DFT results

At the HSE06 level, a Na substitutional on Mg (NaMg) in ordered Mg0.25Zn0.75Se in P-43m (alloy with an ordered atomic arrangement) shows a d_min(Na–Se), q = +1 of 2.72 Å, a sodium displacement from the lattice site in the +1 charge state of 0.57 Å, a d_min(Na–Se), q = 0 of 2.68 Å, a sodium displacement from the lattice site in the 0 charge state of 0.19 Å, a d_min(Na–Se), q = -1 of 2.67 Å and a sodium displacement from the lattice site in the -1 charge state of 0.01 Å.